Crystal; Space group; Method; Remark; Net moment [μB per atom]
V4Si; I4/m; r2SCAN; -; 0.0
MnFeB₄; #65; r2SCAN; -; 0.0
ScGa₂N₃; #139; r2SCAN; -; 0.0
Ni2MoSe5; P-3m1; r²SCAN+rVV10; -; 0.0
Nb₂Be₁₇; #140; r2SCAN; -; 0.0
AuCr₂SbO₄; #143; r²SCAN+U+rVV10; -; 0.0
potassium chlorate(V); #217; r2SCAN; -; 0.0
SbAsSe₄; #4; r²SCAN+rVV10; -; 0.0
GeW2O6; P21/c; r2SCAN; -; 0.0
NaAuTe; #194; r²SCAN+rVV10; -; 0.0
Cu2Ta2Se5; R-3m; r²SCAN+rVV10; -; 0.0
InGeSb; Pnma; r²SCAN+rVV10; -; 0.0
Pd₈Sb; #139; r2SCAN; -; 0.0
CuTaF₈; #63; r²SCAN+rVV10; the magnetic order is undecided; 0.2
AgGaO2; I-42d; r²SCAN+rVV10; -; 0.0
CoPd2ZrO6; C2/m; r²SCAN+U; the magnetic order is undecided; 0.0
SrNiAlSi₂; #129; r2SCAN; -; 0.0
CoHfS₃; #166; r²SCAN+rVV10; -; 0.0
Y4TiSb5; I4/m; r²SCAN+rVV10; -; 0.0
CuNiCoSnS₄; #7; r²SCAN+rVV10; -; 0.0
Sc₇Pd₃H₅; #186; r2SCAN; the magnetic order is undecided; 0.1
Mn₃RuN; #115; PBEsol; the magnetic order is undecided; 0.0
V3BC2; C2; r2SCAN; -; 0.0
V5CrGa3N3; P3m1; r2SCAN; -; 0.0